Calculated properties

compound & space group & method & remark & result \\
\hline
C₃NbTa₃W₂ & P3m1, no. 156 & PBEsol & - & formation energy -0.47 eV/atom \\
Ag₂BiCl₆Li & R3, no. 146 & PET-MAD-S 1.6 (machine-learned potential) & - & bulk modulus 31 GPa \\
TaW₇ & Cmmm, no. 65 & PET-MAD-S 1.6 (machine-learned potential) & without LO-TO splitting & highest zone-center phonon 199 cm-1 \\
Ge3Si13 & R3m & HSE06 & - & computed smallest direct gap 1.955 eV \\